When Ru (Fm-3m) (in tension along [221], other stresses relaxed) is calculated with r2SCAN (remark: past the first instability in r2SCAN), the length of the most stretched Ru–Ru bond at 5% tensile strain is 2.803 angstrom, the length of the most stretched Ru–Ru bond at 7.5% tensile strain is 2.868 angstrom, the length of the most stretched Ru–Ru bond at 10% tensile strain is 2.933 angstrom, the length of the most stretched Ru–Ru bond at 12.5% tensile strain is 3.001 angstrom, the length of the most stretched Ru–Ru bond at 15% tensile strain is 3.072 angstrom and the length of the most stretched Ru–Ru bond at 16.2% tensile strain is 3.108 angstrom.